Within r2SCAN, Br interstitial migration in molybdenum (Mo) (Im-3m) (highest saddle point for 3D diffusion, Br coordinated by 5 Mo, host Mo displaced from lattice sites) is found to have a nearest Br–Mo separation of 2.25 Å, a Br–vacancy distance (vacancy on the nearest ideal Mo site) of 1.46 Å and a Br jump distance of 0.64 Å.
MoBr3 (P63/mcm) was studied in rev-vdW-DF2 (remark: has imaginary modes; open d shells are described poorly without a U), where its nearest Br–Mo separation equals 2.590 Å and its shortest Mo-Mo interatomic distance equals 3.038 Å.